Calculated properties

[LAK on r²SCAN geometries] a-Ga-Zn-O (cation ratio Ga:Zn = 1:2), Zn atom (bonded to 4 O; 3.35 Å from the defect) at an O vacancy (charge 0; the missing O was bonded to 1 Ga and 3 Zn; nearest metals Zn at 1.5 Å, Ga at 1.7 Å, Zn at 2.2 Å, Zn at 2.2 Å and Zn at 3.3 Å) (remark: such values missed their lab check; a learned potential made the glass): nuclear quadrupole coupling constant C_Q of ⁶⁷Zn = -19.7 MHz
[r²SCAN] amorphous multicomponent oxide with In, Ga and Zn cations in a mole ratio of 1:4:1, Zn atom (neighbours O at 1.88, 1.89, 2.06 and 2.49 Å; nearest metal Ga at 2.92 Å; 2.95 Å from the defect) at interstitial H (charge +1; as a hydroxyl; nearest metals Ga at 2.3 Å, Ga at 2.6 Å, In at 2.7 Å, Zn at 3.0 Å and Ga at 3.2 Å) (remark: such values missed their lab check; a learned potential made the glass; the sign means little, as η is near 1): nuclear quadrupole coupling constant C_Q of ⁶⁷Zn = 43.9 MHz, asymmetry parameter of the nuclear quadrupole interaction = 0.94
[HSE06 on r²SCAN geometries] amorphous Ga-Zn oxide (Ga:Zn = 1:5), Zn atom (bonded to 5 O at 1.94 to 2.35 Å), defect-free, quenched sample 4 (remark: such values missed their lab check; a learned potential made the glass): nuclear quadrupole coupling constant C_Q of ⁶⁷Zn = 18.7 MHz
[r²SCAN] a-In-Zn-O (cation ratio In:Zn = 2:1), Zn atom (bonded to 4 O at 1.95 to 2.05 Å), no defects, quench #5 (remark: such values missed their lab check; a learned potential made the glass): nuclear quadrupole coupling constant C_Q of ⁶⁷Zn = 12.8 MHz, asymmetry parameter of the nuclear quadrupole interaction = 0.84
[HSE06 on r²SCAN geometries] amorphous In-Ga-Zn oxide (In:Ga:Zn = 2:1:2), Zn atom (bonded to 4 O at 1.88 to 2.01 Å), defect-free, quenched sample 6 (remark: such values missed their lab check; a learned potential made the glass): nuclear quadrupole coupling constant C_Q of ⁶⁷Zn = -18.6 MHz
[LAK on r²SCAN geometries] amorphous multicomponent oxide with In, Ga and Zn cations in a mole ratio of 1:3:6, Zn atom (bonded to 5 O; 2.85 Å from the defect) at interstitial H (charge +1; as a hydroxyl; nearest metals Ga at 2.2 Å, Zn at 2.3 Å, Zn at 2.3 Å, Zn at 2.7 Å and Zn at 2.8 Å) (remark: such values missed their lab check; a learned potential made the glass; includes a lasting rearrangement of the glass): nuclear quadrupole coupling constant C_Q of ⁶⁷Zn = 20.7 MHz
[HSE06 on r²SCAN geometries] a-Ga-Zn-O (cation ratio Ga:Zn = 1:1), Zn atom (bonded to 4 O; 2.72 Å from the defect) at interstitial H (charge -1; as a hydroxyl; nearest metals Zn at 2.6 Å, Ga at 2.6 Å, Zn at 2.7 Å, Zn at 2.8 Å and Ga at 2.9 Å) (remark: such values missed their lab check; a learned potential made the glass; metals trap two of the electrons; the sign means little, as η is near 1): nuclear quadrupole coupling constant C_Q of ⁶⁷Zn = 22.0 MHz
[LAK on r²SCAN geometries] a-Ga-Zn-O (cation ratio Ga:Zn = 2:1), Zn atom (bonded to 5 O; to 4 O without the defect; 2.81 Å from the defect) at interstitial H (charge -1; as H on metal; nearest metals Ga at 1.6 Å, Ga at 2.7 Å, Zn at 2.8 Å, Zn at 3.0 Å and Ga at 3.0 Å) (remark: such values missed their lab check; a learned potential made the glass; usually not the lowest form at this charge; includes a lasting rearrangement of the glass): nuclear quadrupole coupling constant C_Q of ⁶⁷Zn = 27.7 MHz
[LAK on r²SCAN geometries] amorphous In-Zn oxide (In:Zn = 1:5), Zn atom (bonded to 5 O; to 4 O without the defect; 2.91 Å from the defect) at an O vacancy (charge +2; the missing O was bonded to 4 Zn; nearest metals Zn at 1.7 Å, Zn at 2.4 Å, Zn at 2.7 Å, Zn at 2.9 Å and In at 3.1 Å) (remark: such values missed their lab check; a learned potential made the glass; includes a lasting rearrangement of the glass): nuclear quadrupole coupling constant C_Q of ⁶⁷Zn = 14.7 MHz
[LAK on r²SCAN geometries] amorphous multicomponent oxide with In, Ga and Zn cations in a mole ratio of 4:1:1, Zn atom (bonded to 4 O; 3.46 Å from the defect) at an O vacancy (charge +2; the missing O was bonded to 2 In, 1 Ga and 1 Zn; nearest metals Zn at 2.2 Å, Ga at 2.3 Å, In at 2.5 Å, In at 2.5 Å and Ga at 3.2 Å) (remark: such values missed their lab check; a learned potential made the glass; includes a lasting rearrangement of the glass): nuclear quadrupole coupling constant C_Q of ⁶⁷Zn = -13.4 MHz
[HSE06 on r²SCAN geometries] amorphous In-Zn oxide (In:Zn = 1:3), Zn atom (bonded to 4 O; 2.04 Å from the defect) at an O vacancy with one H 3.2 Å away (charge -1; as H on metal; the missing O was bonded to 4 Zn; the metals nearest to the vacant site are Zn at 1.5 Å, Zn at 1.6 Å, Zn at 2.0 Å, Zn at 2.7 Å and Zn at 3.2 Å) (remark: such values missed their lab check; a learned potential made the glass; it may ionize in a larger cell; metals trap two of the electrons, and in HSE06 such forms are almost never as stable as charge +1; the sign means little, as η is near 1): nuclear quadrupole coupling constant C_Q of ⁶⁷Zn = 8.5 MHz
[r²SCAN] amorphous multicomponent oxide with In, Ga and Zn cations in a mole ratio of 1:1:2, Zn atom (bonded to 4 O; 2.59 Å from the defect) at interstitial H (charge +1; as a hydroxyl; nearest metals Zn at 2.4 Å, Zn at 2.6 Å, Zn at 2.8 Å, Ga at 2.9 Å and In at 3.0 Å) (remark: such values missed their lab check; a learned potential made the glass; includes a lasting rearrangement of the glass): nuclear quadrupole coupling constant C_Q of ⁶⁷Zn = 18.0 MHz, asymmetry parameter of the nuclear quadrupole interaction = 0.81
[LAK on r²SCAN geometries] amorphous In-Zn oxide (In:Zn = 1:2), Zn atom (bonded to 4 O; 2.65 Å from the defect) at interstitial H (charge -1; as a hydroxyl; nearest metals Zn at 2.5 Å, Zn at 2.6 Å, Zn at 2.7 Å, Zn at 2.8 Å and Zn at 2.9 Å) (remark: such values missed their lab check; a learned potential made the glass; it may ionize in a larger cell; metals trap two of the electrons, and in HSE06 such forms are almost never as stable as charge +1; includes a lasting rearrangement of the glass): nuclear quadrupole coupling constant C_Q of ⁶⁷Zn = 27.5 MHz
[HSE06 on r²SCAN geometries] a-In-Zn-O (cation ratio In:Zn = 1:1), Zn atom (bonded to 4 O at 1.95 to 2.05 Å), no defects, quench #7 (remark: such values missed their lab check; a learned potential made the glass; the sign means little, as η is near 1): nuclear quadrupole coupling constant C_Q of ⁶⁷Zn = 17.2 MHz
[r²SCAN] amorphous multicomponent oxide with In, Ga and Zn cations in a mole ratio of 5:1:6, Zn atom (bonded to 5 O; to 4 O without the defect; 2.73 Å from the defect) at an O vacancy holding two H (charge +2; as one H on metal and a hydroxyl; the missing O was bonded to 1 In and 2 Zn; nearest metals Zn at 1.9 Å, Zn at 2.0 Å, In at 2.2 Å, Zn at 2.7 Å and Zn at 3.1 Å) (remark: such values missed their lab check; a learned potential made the glass): nuclear quadrupole coupling constant C_Q of ⁶⁷Zn = 15.4 MHz, asymmetry parameter of the nuclear quadrupole interaction = 0.23
[r²SCAN] a-InGaZnO4, Zn atom (neighbours O at 1.99, 2.03, 2.06 and 2.08 Å; H at 1.73 Å; nearest metal In at 2.93 Å; 1.73 Å from the defect) at an O vacancy with one H 2.7 Å away (charge -1; as H on metal; the missing O was bonded to 1 In and 2 Zn; the metals nearest to the vacant site are Zn at 1.2 Å, Zn at 1.8 Å, In at 2.3 Å, Ga at 2.9 Å and Ga at 2.9 Å) (remark: such values missed their lab check; a learned potential made the glass; metals trap two of the electrons, and in HSE06 such forms are almost never as stable as charge +1): nuclear quadrupole coupling constant C_Q of ⁶⁷Zn = 19.4 MHz, asymmetry parameter of the nuclear quadrupole interaction = 0.58